DFT results

Crystal; Symmetry; Method; Shear modulus [GPa]; Modulus of elasticity [GPa]
LiAgInAlO4; P2_1/m; DFT (r2SCAN); 48; 128
Ga4SbAsP2; Pmn2_1; r²SCAN+rVV10; 48; 118
AcSnGe; Imma; DFT (r2SCAN); 17; 48
BiSb4Te2; C2/m; r²SCAN+D4; 16; 43
Li2MnW3O12; P2/c; r²SCAN+U; 65; 165
Li3Zr2Ir4Te12; P2/m; r²SCAN+D4; 30; 75
Zn5OS4; I-4; DFT (r2SCAN); 37; 97
Ni4TiGe3O12; R-3; DFT (r2SCAN); 98; 256
Co4SiP3; Pm; DFT (r2SCAN); 129; 320
NbSe2Br2; P-1; r²SCAN+rVV10; 16; 40
Cs3Sr2F7; I4/mmm; r²SCAN+rVV10; 17; 45
Mn2Si; C2/m; DFT (r2SCAN); 82; 204
RbNi14Cu7Zn5Te2; P4mm; DFT (r2SCAN); 44; 116
Y3AlN; Pm-3m; DFT (r2SCAN); 72; 172
Pt7Te13; P3; r²SCAN+rVV10; 27; 67
BaNb2O6; Pbam; DFT (r2SCAN); 62; 160
BSe; C2/m; r²SCAN+rVV10; 33; 80
MgSiF6; Fm-3m; DFT (r2SCAN); 53; 134
MgHgIn4Se8; P-4; r²SCAN+rVV10; 16; 42
Ag5AlTe4; P1; r²SCAN+rVV10; 10; 29
TiWC2; R3m; DFT (r2SCAN); 240; 580
YBi(BO3)2; R-3; DFT (r2SCAN); 53; 140
MnFe2Hg; P4/nmm; DFT (r2SCAN); 20; 55
Pt8Pb; P-31m; DFT (r2SCAN); 37; 106
Sc3SbSe6; C2/m; r²SCAN+rVV10; 33; 81
CsOs2As2; I4/mmm; DFT (r2SCAN); 29; 74
Mn3GaGe4; P-4n2; DFT (r2SCAN); 47; 116
BaSrGaTaO6; F-43m; DFT (r2SCAN); 99; 250
NaHg; Pm-3m; DFT (r2SCAN); 5; 13
Ni6SnSb; P-6m2; DFT (r2SCAN); 73; 194
Co2Ni7Si3; P4/mmm; DFT (r2SCAN); 123; 313
Ca2PdC6; P-3m1; DFT (r2SCAN); 71; 176